## C5H4N2O3S2 (space group P-1), at 0.5 GPa
HSE12s results
computed band gap: 3.01 eV

## SbSeCl (space group P63mc)
DSH results
computed band gap: 1.74 eV

## rutile SnO2, (100) plane strained biaxially by -2.25%, remaining dimensions unchanged
TASK results
computed band gap: 3.37 eV
lab value: unstrained SnO2 (P42/mnm): band gap 3.6 eV (bulk)

## Mo5Cu2 (space group C2/m)
GGA-PBEsol results
computed band gap: 0.00 eV